Calculated properties

At the DFT-r2SCAN level, a Zn atom (bonded to 4 O; 1.55 Å from the defect) at an O vacancy (charge +2; the missing O was bonded to 4 Zn; nearest metals Zn at 1.6 Å, Zn at 1.9 Å, Zn at 2.2 Å, Zn at 2.5 Å and Zn at 3.1 Å) in amorphous ternary oxide containing gallium and zinc in a mole ratio of 1 to 5 (remark: not checked against measurements; a learned potential made the glass; includes a lasting rearrangement of the glass; without the cell's charged background, about 0.2 eV higher per unit of positive charge; with the core hole its sign may differ) shows an initial-state Zn 1s binding-energy shift (relative to its element's mean in the defect-free film) of 0.74 eV and an initial-state Zn 1s binding-energy shift (relative to the same atom without the defect) of 0.37 eV.